At the SG4 level, La3Pt7Pd2 in R-3m shows a ΔHf of -0.9 eV/atom.

At the DFT (PBEsol) level, tetragonal Fe2NiPt in P4/mmm shows a density of states within about 0.2 eV of the Fermi energy of 0.705 states/eV per atom, an average vF of 4.251 10⁵ m/s, a degree of spin polarisation around EF of -25.30 %, a Voigt–Reuss–Hill shear modulus of 103.9 GPa, a modulus of elasticity (Hill average) of 268.7 GPa and an elastic modulus C11 of 289.8 GPa.

According to DFT (PBEsol), SrCaFePbO6 in F-43m has an atomic volume of 13 Å³ per atom.

According to PET-OMat-S (machine-learned potential), tetragonal TaWNb2Si4P4 in I4mm has an atomic volume of 15 Å³ per atom.

According to HSE06+D3(BJ), GeBiTe3 in R-3 (on the lattice of GeSbTe3) has a calculated Eg of 0.6 eV.

At the HSE06 hybrid DFT level, BaSrIn2 in R3m shows a ΔHf of -0.4 eV/atom.

According to HSE06+BSE, orthorhombic perovskite bismuth indate in Pna21 has a median of the optical transition energies of 5.904 eV.

According to HSE06 hybrid DFT, tetragonal TiMo2Cu in P4mm has a density of states within about 0.2 eV of the Fermi energy of 0.658 states/eV per atom.

According to AM05, Zn2AlBiO6 in R3 has an atomic volume of 11 Å³ per atom.

At the DFT (PBEsol) level, tetragonal Nb2MnIn in P4/mmm shows a ΔHf of 0.0 eV/atom.

At the r2SCAN meta-GGA level, trigonal NaLiZnS2 in P3m1 (under biaxial strain of -0.75% in the (0001) plane) shows a hole eff. mass (directional harmonic avg.) of 0.790 mₑ, an E_strain of 0.779 meV atom⁻¹ and a mean in-plane stress σ∥ (positive = tensile) of -0.923 GPa.

At the DFT (PBEsol) level, tetragonal MnFe3Co3Ni in P4mm shows a density of states within about 0.2 eV of the Fermi energy of 0.861 states/eV per atom, a degree of spin polarisation around EF of -62.27 % and a maximum local spin moment of 3.198 μ_B.

According to HSE06 hybrid DFT, Ga4Al2N5P in Cm has a calculated smallest valence-to-conduction band gap at the same k-point of 1.062 eV and a median of the optical transition energies of 7.806 eV.

According to HISS, RbIrS2 in P-3m1 has an atomic volume of 21 Å³ per atom.

At the CHGNet 0.3.0 (machine-learned potential) level, trigonal BaHfNb2O8 in P-3m1 shows a Voigt–Reuss–Hill shear modulus of 8.95 GPa, a modulus of elasticity (Hill average) of 25.11 GPa, an elastic modulus C11 of 73.52 GPa, an elastic modulus C12 of 56.01 GPa, an elastic modulus C13 of 19.91 GPa and an elastic modulus C33 of 63.07 GPa.

At the rev-vdW-DF2 level, trigonal SiSb4Te7 in P-3m1 (under biaxial strain of +2.4% in the (0001) plane, other dimensions fixed) shows an E_strain of 10.30 meV atom⁻¹ and a mean in-plane stress σ∥ (positive = tensile) of 2.112 GPa.

At the PET-MAD-S 1.6 (machine-learned potential) level, monoclinic In2B3P4Sb in Cm shows a lowest zone-center optical phonon frequency (negative if imaginary) of 60.35 cm-1.

According to BEEF-vdW, monoclinic C8H2Cl4O4 in C2/m (under an applied pressure of 4.5 GPa) has an atomic volume of 13 Å³ per atom.

At the MACE-MPA-0 (machine-learned potential) level, tetragonal Ti2MnPt2CuAl2 in P-4m2 shows a lowest zone-center optical phonon frequency (negative if imaginary) of 56.35 cm-1.

At the HSE06 hybrid DFT level, monoclinic Ta2Nb2CN3 in Cm shows a calculated Eg of 0.0 eV.

According to DFT (PBEsol), VPtGa in Cmcm has a density of states within about 0.4 eV of the Fermi energy of 0.877 states/eV per atom, a Voigt–Reuss–Hill shear modulus of 51.91 GPa, a modulus of elasticity (Hill average) of 142.6 GPa, a maximum local spin moment of 1.281 μ_B, a Poisson's ratio (Voigt–Reuss–Hill average) of 0.373 and a longitudinal acoustic velocity (polycrystalline average) of 4.574 km s⁻¹.

At the r2SCAN meta-GGA level, hexagonal Hf3PdCoAgAl3 in P-6 shows a calculated Eg of 0.0 eV.

At the SCAN+rVV10 level, rhombohedral Zn7Se6Te in R3m shows a calculated smallest valence-to-conduction band gap at the same k-point of 0.779 eV.

At the PBEsol+U level, monoclinic CuHgScTe3 in Cm (remark: doubtful) shows an electron band mass of 0.83 mₑ.